| Compound | Symmetry | Case | Theory | Remark | Result |
|---|---|---|---|---|---|
| HfSn$_{2}$F$_{8}$ | C2/m, no. 12 | - | r²SCAN+rVV10 | - | electron affinity (EA) of a single layer 1.45 eV; layer thickness between outermost atomic planes 3.18 angstrom; center-to-center distance between adjacent layers in the bulk 5.24 angstrom; min. interlayer contact length 3.11 angstrom |
| AgCuGa2Se4 | I-4 | Ni on Cu's site | r²SCAN with HSE06 band edges | - | spectral width of the emission at T = 300 K (e⁻ capture, initial q = +1) 0.21 eV |
| Ba$_{2}$GeP$_{2}$ | P2$_{1}$/c, no. 14 | substitutional Se impurity at the P site (SeP), lattice site 4e (0.24, 0.6, 0.66), growth environment where the defect forms most readily | r²SCAN+rVV10 with HSE06 band edges | - | formation energy at the VBM for charge state +1 0.65 eV; formation energy at the VBM for charge state -1 2.23 eV |
| HfZrO$_{4}$ | Pc, no. 7 | F–Ta complex (FO–TaHf), modeled as an ordered alloy | r2SCAN | some electrons of Ta_Hf(-3) may be the host's own | complex binding energy (energy cost of separating the pair) for (F$_\text{O}$–Ta$_\text{Hf}$)[2-] from F$_\text{O}$[+] + Ta$_\text{Hf}$[3-] 0.64 eV |
| Mo$_{2}$N | Pmmn, no. 59 | - | r2SCAN | - | nearest-neighbour bond length d(Mo–N) 2.11 angstrom |
| ceria (CeO$_{2}$) | - | substitutional Ta impurity at the Ce site (TaCe), defect formation energy minimized over growth conditions | r²SCAN with HSE06 band edges | further charges may be stable | formation energy at the VBM for charge state +1 -1.69 eV |
| Ba$_{2}$Cu$_{3}$VS$_{6}$(110) surface | C2/c, no. 15 | S termination above S and Ba, from the bulk band edges | r2SCAN | - | ionisation energy 4.9 eV |
| Al$_{3}$TiN$_{4}$(210) surface | Pm$\bar{3}$m, no. 221 | Al$_{2}$N$_{2}$ termination above AlTiN$_{2}$ and, on the other side, AlTiN$_{2}$ termination above Al$_{2}$N$_{2}$ | r2SCAN | - | average surface formation energy 2.21 J/m²; directionally averaged mean tensile surface stress f 2.1 N/m |
| Te$_{2}$Se | P6$_{3}$mc, no. 186 | Se vacancy (VSe), defect formation energy minimized over growth conditions | r²SCAN+rVV10 with HSE06 band edges | further charges may be stable | formation energy for E$_{F}$ in the middle of the band gap 0.54 eV |
| Sr2YAlTe5 | Cmc21 | Sr vacancy, site 4a at 0 0.12 0 | HSE06 | further charges may be stable | (2+/0) CTL above the VBM 0.21 eV; (2+/0) CTL below the CBM 1.55 eV; (0/2-) CTL above the VBM 0.49 eV; (0/2-) CTL below the CBM 1.28 eV |
| SnHPO4 | P21/c | N on O's site, site 4e at 0.49 0.08 0.77 | r²SCAN+rVV10 with HSE06 band edges | further charges may be stable | acceptor ionization energy (0/-) 1.47 eV; (0/-) CTL below the CBM 2.98 eV |
| O1-NiO$_{2}$ | P$\bar{3}$m1, no. 164 | substitutional vanadium impurity at the Ni site | HSE06 | - | (+/0) CTL above the VBM 1.22 eV; donor ionization energy (+/0) 1.26 eV; acceptor ionization energy (0/-) 2.32 eV; (0/-) CTL below the CBM 0.17 eV |
| hexagonal CoO | - | neutral O vacancy (VO), O-rich growth conditions | r²SCAN+U | - | change in net magnetisation 0.0 μB |
| NaLi2Ru6O12 | P-6 | (10-10) surface, ending in O over O and Ru | r2SCAN | - | electron work function 5.1 eV |
| Al$_{2}$Si$_{2}$O$_{7}$ | C2/c, no. 15 | substitutional B impurity at the Si site (BSi) | r²SCAN with HSE06 band edges | further charges may be stable | acceptor ionization energy (0/-) 1.89 eV; (0/-) CTL below the CBM 5.29 eV |
| Ba$_{2}$Ti$_{3}$O$_{8}$ | C2/m, no. 12 | - | r2SCAN | - | computed bandgap energy 3.1 eV |